Computed values

We ran PBE0-D3(BJ)//ωB97X-D3(BJ) on the gas-phase dipolar dissociation e⁻ + GaH3(OH2) → GaH3⁻ + H2O⁺ + e⁻ (remark: not checked against measurements) and found that its thermochemical reaction threshold ΔE(0 K) is 12.50 eV. We ran ωB97M-V//ωB97X-D3(BJ) on the gas-phase dissociative electron attachment e⁻ + AlMe(NMe2)2 → AlMe(NMe2)⁻ + NMe2 (remark: not checked against measurements) and found that its thermochemical reaction threshold ΔE(0 K) is 2.93 eV. When the gas-phase dissociative ionization e⁻ + SiH3Et → SiH3 + C2H5⁺ + 2 e⁻ is calculated with r2SCAN-D4//ωB97X-D3(BJ) (remark: not checked against measurements), the thermochemical reaction threshold ΔE(0 K) is 11.52 eV. When the gas-phase dissociative electron attachment e⁻ + BH(NMe2)2 → BH(NMe2) + NMe2⁻ is calculated with CCSD(T)//ωB97X-D3(BJ) (remark: not checked against measurements), the thermochemical reaction threshold ΔE(0 K) is 4.30 eV. When the gas-phase dissociative ionization e⁻ + ReOBr → ReO + Br⁺ + 2 e⁻ is calculated with ωB97M-V//ωB97X-D3(BJ) (remark: not checked against measurements; a ground state's spin is unsure; lacks the spin-orbit correction), the thermochemical reaction threshold ΔE(0 K) is 15.76 eV. We ran CCSD(T)//ωB97X-D3(BJ) on the WI2 + O⁺ + 2e⁻ channel in the electron ionization of gas-phase WOI2 (remark: not checked against measurements; some of this molecule's thresholds have a large triples correction) and found that its thermochemical reaction threshold ΔE(0 K) is 21.19 eV. When the H⁺ + Pb + 2e⁻ channel in the electron ionization of gas-phase PbH is calculated with r2SCAN-D4//ωB97X-D3(BJ) (remark: not checked against measurements; an atom's spin-orbit lowering may be too small), the thermochemical reaction threshold ΔE(0 K) is 15.55 eV. When the gas-phase dissociative electron attachment e⁻ + Re(O)Me → ReMe + O⁻ is calculated with CCSD(T)//ωB97X-D3(BJ) (remark: not checked against measurements; some of this molecule's thresholds have a large triples correction; includes a large, rough spin-orbit shift), the thermochemical reaction threshold ΔE(0 K) is 5.05 eV. We ran PBE0-D3(BJ)//ωB97X-D3(BJ) on e + AlH(OH2) → H + Al(OH2)+ + 2e (dissociative ionization, gas phase) (remark: not checked against measurements; a structure keeps a stray imaginary mode) and found that its thermochemical reaction threshold ΔE(0 K) is 8.11 eV. We ran PBE0-D3(BJ)//ωB97X-D3(BJ) on the gas-phase dissociative electron attachment e⁻ + Co(CO)(NO)(OH2) → Co(NO)(OH2)⁻ (as loosely held pieces) + CO (remark: not checked against measurements) and found that its thermochemical reaction threshold ΔE(0 K) is 0.90 eV. We ran B2GP-PLYP-D3(BJ)//ωB97X-D3(BJ) on e + SiCl2(SH) → Cl + SiCl(SH)+ + 2e (dissociative ionization, gas phase) (remark: not checked against measurements) and found that its thermochemical reaction threshold ΔE(0 K) is 11.79 eV. When the gas-phase dissociative ionization e⁻ + InMe2(NC4H8) → InMe(NC4H8)⁺ + CH3 + 2 e⁻ (ligand: pyrrolidino) is calculated with B2GP-PLYP-D3(BJ)//ωB97X-D3(BJ) (remark: not checked against measurements), the thermochemical reaction threshold ΔE(0 K) is 8.62 eV.